Zn→Al substitution (Zn in place of Al) at the Σ3 (112)[1-10] symmetric tilt GB in CsCl-structure RuAl, one solute atom per 0.87 nm² by r2SCAN (remark: not checked against measurements; the host has moments that may be an artifact) -> ΔE_seg for the lowest-energy segregation site, bulk RuAl substitutional reference (negative = attractive) -0.29 eV
Mn substituting for Ru at the coincidence interface of RuAl(110) with N-terminated TiN(111), substituting for Ru 0.6 Å from the interface plane, one solute atom per 1.64 nm², matched at 13:21 surface cells, rotated by 11.3°, TiN strained by 1.7% and -1.2% by r2SCAN (remark: not checked against measurements; an idealized interface, with no sites tried inside the TiN) -> energy change on moving the solute from a substitutional site in bulk RuAl to the segregation site -0.77 eV